DFT results

* bare W(110) surface, surface W atom (bonded to H and 10 W; level with the adsorbate-free surface's top heavy atom; one of 2 alike) beside the adsorbed product of the step C5H5* → C5H4* + H* (earlier: Cp is adsorbed alone), coverage 0.88 per nm²: r²SCAN+rVV10 (remark: the product may have lower forms) interatomic distance between bonded W and H atoms 1.90 Å, length of the shortest tungsten–tungsten bond 2.67 Å, longest W–W bond length 3.19 Å